Q: What does r2SCAN with semicore states give for an In atom (bonded to 6 O at 2.13 to 2.35 Å) (the higher in coupling of 2 such) in amorphous In-Ga-Zn oxide (In:Ga:Zn = 4:1:1) (defect-free, quenched sample 5) (remark: such values missed their lab check, which had only other elements; a learned potential made the glass)?
A: The C_Q (e²qQ/h) of ¹¹⁵In is 261 MHz.

Q: What does HSE06 on r2SCAN geometries give for an In atom (bonded to 6 O; to 7 O without the defect; 3.73 Å from the defect) at an O vacancy holding one H (charge -1; as H on metal; the missing O was bonded to 1 In, 2 Ga and 1 Zn; nearest metals Ga at 1.8 Å, Ga at 2.2 Å, In at 2.5 Å, Ga at 3.0 Å and Zn at 3.2 Å) in amorphous phase of In-Ga-Zn-O with 3:2:1 cation stoichiometry (remark: such values missed their lab check, which had only other elements; a learned potential made the glass; it may ionize in a larger cell; metals trap two of the electrons, and in HSE06 such forms are almost never as stable as charge +1; includes a lasting rearrangement of the glass)?
A: The C_Q (e²qQ/h) of ¹¹⁵In is 174 MHz.

Task: estimate the r²SCAN result for an In atom (bonded to 5 O; 3.95 Å from the defect) at an O vacancy with one H 3.8 Å away (charge -1; as H on metal; the missing O was bonded to 3 In; the metals nearest to the vacant site are In at 1.8 Å, In at 1.9 Å, In at 2.2 Å, In at 3.5 Å and In at 3.5 Å) in amorphous In2O3 (a-In2O3) (remark: such values missed their lab check, which had only other elements; a learned potential made the glass; it may ionize in a larger cell; metals trap two of the electrons, and in HSE06 such forms are almost never as stable as charge +1).
Answer: C_Q (e²qQ/h) of ¹¹⁵In 227 MHz and ηQ 0.65

Q: What does LAK on r2SCAN geometries give for an In atom (bonded to 5 O; to 4 O without the defect; 3.77 Å from the defect) at an O vacancy (charge +2; the missing O was bonded to 2 In and 2 Ga; nearest metals Ga at 2.3 Å, In at 2.3 Å, Ga at 2.4 Å, In at 2.6 Å and Ga at 3.4 Å) in amorphous In-Ga oxide (In:Ga = 3:1) (remark: such values missed their lab check, which had only other elements; a learned potential made the glass; includes a lasting rearrangement of the glass)?
A: The C_Q (e²qQ/h) of ¹¹⁵In is -166 MHz.

Q: What does HSE06 on r2SCAN geometries give for an In atom (bonded to 5 O; to 6 O without the defect; 2.18 Å from the defect) at an O vacancy (charge +2; the missing O was bonded to 1 In and 2 Zn; nearest metals In at 2.2 Å, Zn at 2.3 Å, Zn at 2.5 Å, In at 3.2 Å and In at 3.7 Å) in amorphous ternary oxide containing indium and zinc in a mole ratio of 5 to 1 (remark: such values missed their lab check, which had only other elements; a learned potential made the glass)?
A: The C_Q (e²qQ/h) of ¹¹⁵In is 319 MHz.

Q: What does LAK on r2SCAN geometries give for an In atom (with a share of the trapped electrons; neighbours O at 2.15, 2.22, 2.30, 2.41 and 2.50 Å; nearest metal Ga at 2.80 Å; 1.76 Å from the defect) at an O vacancy holding one H (charge -1; as H on metal; the missing O was bonded to 1 In, 1 Ga and 1 Zn; nearest metals Ga at 1.5 Å, In at 1.8 Å, Zn at 2.1 Å, In at 3.6 Å and In at 3.6 Å) in amorphous In-Ga-Zn oxide (In:Ga:Zn = 2:1:1) (remark: such values missed their lab check, which had only other elements; a learned potential made the glass; it may ionize in a larger cell; metals trap two of the electrons, and in HSE06 such forms are almost never as stable as charge +1)?
A: The C_Q (e²qQ/h) of ¹¹⁵In is 209 MHz and the ηQ is 0.38.

Task: estimate the LAK on r2SCAN geometries result for an In atom (bonded to 5 O at 2.06 to 2.17 Å) in amorphous phase of In-Ga-Zn-O with 10:1:1 cation stoichiometry (quenched structure 5, no defects) (remark: such values missed their lab check, which had only other elements; a learned potential made the glass; the sign means little, as η is near 1).
Answer: C_Q (e²qQ/h) of ¹¹⁵In -218 MHz

Q: What does r2SCAN with semicore states give for an In atom (bonded to 4 O at 2.02 to 2.08 Å) in amorphous In-Ga-Zn oxide (In:Ga:Zn = 1:4:1) (defect-free, quenched sample 6) (remark: such values missed their lab check, which had only other elements; a learned potential made the glass)?
A: The C_Q (e²qQ/h) of ¹¹⁵In is -197 MHz.